Calculated properties

Al₄PNSb₂ (P4̄m2, No. 115); PET-OMat-S (machine-learned potential); single-crystal elastic constant C44: 44.55 GPa; Poisson's ratio (Hill): 0.287; longitudinal wave velocity of the polycrystalline aggregate: 5.582 km/s; polycrystalline shear wave velocity: 3.048 km/s; θD^el: 364.8 K
BaMgZn₂ intermetallic (Fm3̄m, No. 225); PBEsol; single-crystal elastic constant C44: 9.29 GPa; direction-averaged ωp: 3.366 eV; bulk resistivity × MFP, directional mean: 21.54 10⁻¹⁶ Ω m²; Poisson's ratio (Hill): 0.356; longitudinal wave velocity of the polycrystalline aggregate: 3.178 km/s; polycrystalline shear wave velocity: 1.504 km/s
MgAg₂GeSe₄ (I4̄, No. 82); PET-MAD-S 1.6 (machine-learned potential); single-crystal elastic constant C44: 17.09 GPa; Poisson's ratio (Hill): 0.372; longitudinal wave velocity of the polycrystalline aggregate: 3.577 km/s; polycrystalline shear wave velocity: 1.612 km/s; θD^el: 183.2 K
KCdSbBr₆ (P312, No. 149); PET-OMAD-S (machine-learned potential); single-crystal elastic constant C44: 4.65 GPa; ω_max(Γ) of the simulation cell: 173.8 1/cm; Poisson's ratio (Hill): 0.345; longitudinal wave velocity of the polycrystalline aggregate: 2.155 km/s; polycrystalline shear wave velocity: 1.049 km/s; θD^el: 107.2 K
TaPd intermetallic (P4/mmm, No. 123); PET-OMat-S (machine-learned potential); single-crystal elastic constant C44: 122.5 GPa; Poisson's ratio (Hill): 0.316; longitudinal wave velocity of the polycrystalline aggregate: 4.643 km/s; polycrystalline shear wave velocity: 2.410 km/s; θD^el: 316.4 K
In₃AlSb₂As₂ (R3m, No. 160); PET-OMat-S (machine-learned potential); single-crystal elastic constant C44: 19.67 GPa; Poisson's ratio (Hill): 0.292; empirical Vickers hardness estimate: 3.183 GPa; longitudinal wave velocity of the polycrystalline aggregate: 3.765 km/s; polycrystalline shear wave velocity: 2.040 km/s; θD^el: 214.9 K
MgScV₂N (magnesium scandium vanadium nitride) (P4/mmm, No. 123); PET-MAD-S 1.6 (machine-learned potential); single-crystal elastic constant C44: 51.68 GPa; Poisson's ratio (Hill): 0.303; longitudinal wave velocity of the polycrystalline aggregate: 7.395 km/s; polycrystalline shear wave velocity: 3.932 km/s; θD^el: 538.9 K
Ti₄C₂GeCd (P6̄m2, No. 187); SevenNet-l3i5 (machine-learned potential); single-crystal elastic constant C44: 48.84 GPa; Poisson's ratio (Hill): 0.277; longitudinal wave velocity of the polycrystalline aggregate: 5.747 km/s; polycrystalline shear wave velocity: 3.192 km/s; θD^el: 436.1 K
CdHg₂Zn₂Se₅ (cadmium mercury zinc selenide) (I4̄m2, No. 119); LDA; single-crystal elastic constant C44: 27.47 GPa; Poisson's ratio (Hill): 0.356; longitudinal wave velocity of the polycrystalline aggregate: 3.600 km/s; polycrystalline shear wave velocity: 1.703 km/s; θD^el: 194.2 K
Mg5Co (P4/mmm); EAM (force field) (remark: doubtful: it relaxed to a cell whose proportions differ from the given one's by over 8%); single-crystal elastic constant C44: 27.99 GPa; Poisson's ratio (Hill): 0.315; longitudinal wave velocity of the polycrystalline aggregate: 5.297 km/s; polycrystalline shear wave velocity: 2.754 km/s; θD^el: 334.1 K
KRb2Ag3Sb2 (R-3m); PET-MAD-S 1.6 (machine-learned potential); single-crystal elastic constant C44: 7.48 GPa; ω_max(Γ) of the simulation cell: 195.3 1/cm; mixing energy relative to K₃Ag₃Sb₂ and Rb₃Ag₃Sb₂ in the R3̄m structure: 17.58 meV atom⁻¹; Poisson's ratio (Hill): 0.363; longitudinal wave velocity of the polycrystalline aggregate: 2.286 km/s; polycrystalline shear wave velocity: 1.060 km/s
Ta2RuAl3 (R-3m); PET-OMAD-S (machine-learned potential); single-crystal elastic constant C44: 107.5 GPa; Poisson's ratio (Hill): 0.274; longitudinal wave velocity of the polycrystalline aggregate: 5.507 km/s; polycrystalline shear wave velocity: 3.075 km/s; θD^el: 412.3 K